Calculated properties

compound  space group  method  result
calcium chromate(VI) (CaCrO4)  I4_1/a  r²SCAN shifted to the HSE06 gap  refractive index at long wavelengths 2.17; electronic permittivity 4.69; refractive index at 589 nm 2.26; birefringence at long wavelengths 0.064; birefringence at 589 nm 0.066; Abbe number 15
PbBi2Se2S2  R-3m  r²SCAN+rVV10  nearest neighbours (Bi–Se) 2.84 Å; nearest neighbours (Pb–S) 2.95 Å
CsIn(CO3)2  R-3  r²SCAN+SOC  valence spin splitting 0.00 meV; valence spin splitting coefficient α 0.00 eV Å; conduction spin splitting 0.00 meV; conduction spin splitting coefficient α 0.00 eV Å
Sc3Pd4Cu  R-3m  r2SCAN  resistivity times mean free path along worst axis 10.9 ×10⁻¹⁶ Ω m²
BaCuS2  P4/nmm  r2SCAN  absorption of a small sphere in water (400 to 700 nm) 8.5 μm²/μm³; absorption of a small sphere in water (700 to 1350 nm) 20 μm²/μm³
BiSbTeSe2  R3m  r²SCAN+rVV10  distance to the next valence band 1.06 eV
Y8C3NSe3  R-3m  r2SCAN  bulk modulus 99 GPa
MoMn2Co  Fm-3m  r²SCAN+SOC  orbital moments (spins along a, Mo) -0.007 μB; orbital moments (spins along a, Mn) 0.009 μB; orbital moments (spins along a, Co) 0.050 μB
La2Ir3AuSi4  P-4m2  r2SCAN  mean Bader charge (La) 1.61 e; mean Bader charge (Ir) -1.70 e; mean Bader charge (Au) -0.89 e; mean Bader charge (Si) 0.69 e
VMn3Rh4  Pmmm  r2SCAN  electrons per atom (filled shells, V 3d) 3.7; band centre from the Fermi level (filled shells, V 3d) -2.76 eV; electrons per atom (filled shells, Mn 3d) 5.5; band centre from the Fermi level (filled shells, Mn 3d) -2.75 eV; electrons per atom (filled shells, Rh 4d) 8.4; band centre from the Fermi level (filled shells, Rh 4d) -2.93 eV
Sr6Ir5O15  R32  r²SCAN shifted to the HSE06 gap  refractive index at long wavelengths 2.68; electronic permittivity 7.18; birefringence at long wavelengths 1.383; birefringence at 589 nm 6.684; onset of direct absorption at 1 per μm 1.47 eV; calculated onset above band gap 0.07 eV
TaPd6In  P4/mmm  r2SCAN  interband ε2 (0.5 eV) 11; interband ε2 (0.75 eV) 14; interband ε2 (1 eV) 42; interband ε2 (1.25 eV) 43; interband ε2 (1.5 eV) 45; interband ε2 (2 eV) 36
Ba6P3O  Cmc2_1  r²SCAN+rVV10  shear modulus 10.4 GPa; Young's modulus 27.9 GPa; Poisson ratio 0.34; density 4.29 g/cm³; hydrostatic bulk modulus 29.6 GPa; universal anisotropy index 1.3
Cs2Rh3S4  Fmmm  r²SCAN+rVV10  field gradient Vzz (Cs) -4.81 ×10²¹ V/m²; field gradient's asymmetry (Cs) 0.19; quadrupole coupling size (Cs) 0.399 MHz; highest NQR line (Cs) 0.085 MHz; field gradient Vzz (S) -4.68 ×10²¹ V/m²; field gradient's asymmetry (S) 0.05
La4Si2Sb  I-42d  r2SCAN  field gradient Vzz (La) -6.74 ×10²¹ V/m²; field gradient's asymmetry (La) 0.89; quadrupole coupling size (La) 33.6 MHz; highest NQR line (La) 6.59 MHz; field gradient Vzz (Si) 1.67 ×10²¹ V/m²; field gradient's asymmetry (Si) 0.78
Sc5MnCu4  P4/mmm  r2SCAN  magnetic moment 0.00 μB per atom